Calculated properties

When the band of the antisymmetric deformation of CH3 bonded to C (mixed with the scissor of CH2 bonded to C and N; antisymmetric deformation of CH3 bonded to N; 7 modes per cell) at the reacting site after the step N-H* + Hf(NEtMe)4 → N-Hf(NEtMe)3* + HNEtMe on α-cristobalite SiO2(101) with 4.9 NH2 per nm² (1.6 nm² cell) is calculated with rev-vdW-DF2 (remark: such values missed their lab check in r2SCAN+rVV10; one of several forms of this termination; the product may have lower forms), the intensity-weighted centroid of the harmonic frequencies is 1435 1/cm.
When the band of the scissor of AsH2 bonded to Ge (one mode per cell) at the reacting site after the step AsH3(g) → AsH2* + H* (at neighbouring atoms of two dimers in one row (bare Ge and bare Ge)) on bare Si(001) slab with the (2×1) reconstruction (computational cell 2.4 nm² in area) is calculated with r2SCAN+rVV10 (remark: the product may have lower forms), the band position (harmonic approximation) is 972 1/cm and the harmonic freq. (deuterated, H → D) is 692 1/cm.